When one Xe atom in amorphous GeSe2 (at one cell's bottleneck, centred 2.5 Å from the nearest atom of the undisturbed glass, closest contact Xe to Se 3.16 Å) is calculated with transition-state theory on r2SCAN+rVV10 (remark: not checked against measurements; a learned potential made the glass; the top is approximate, as no saddle converged; uncertain by an order of magnitude or more; a real film may be far more permeable), the log10 of that cell's dilute-gas permeability in mol/(m s Pa) at 25 °C is -36.7, the log10 of that cell's dilute-gas permeability in mol/(m s Pa) at 200 °C is -28.5 and the log10 of that cell's dilute-gas permeability in mol/(m s Pa) at 400 °C is -24.3.

We ran transition-state theory on PBE0-D3(BJ) on r2SCAN+rVV10 geometries on one triplet O2 molecule in amorphous As2Se3 (remark: not checked against measurements; a learned potential made the glass; the search can miss sites where the gas takes an electron or reacts; uncertain by an order of magnitude or more; a real film may be far more permeable; in some cells a lower path may be missing, or the top is approximate, as no saddle converged, or what the saddle joins is unconfirmed, or the barrier is only a lower bound for its path, or one of the path's saddles is unconfirmed, so the barrier may be too low) and found that its log10 of the permeability coefficient in mol/(m·s·Pa) at infinite dilution and 25 °C, median over 5 simulation cells is -28.8, its log10 of the permeability coefficient in mol/(m·s·Pa) at infinite dilution and 200 °C, median over 5 simulation cells is -23.6 and its log10 of the permeability coefficient in mol/(m·s·Pa) at infinite dilution and 400 °C, median over 5 simulation cells is -20.9.